Computed values

crystal; case; functional; QTAIM charge of the reacting Si atom in the transition state [e]; QTAIM charge of the reacting C atom in the transition state [e]; QTAIM charge of the reacting F atom in the transition state [e]; QTAIM charge of the reacting H atom in the transition state [e]
hydroxylated α-cristobalite SiO2(101) with 4.9 single silanols per nm²; "etch step (*CH2)2(*O)SiF + HF(g) → (*CH2)(*O)SiF2 + *CH3 (HF breaking the Si-C back bond; CH2 in place of two of the site's O neighbours), simulation cell with a 1.63 nm² cross-section parallel to the surface"; r2SCAN+rVV10; 3.18; -1.40; -0.79; 0.56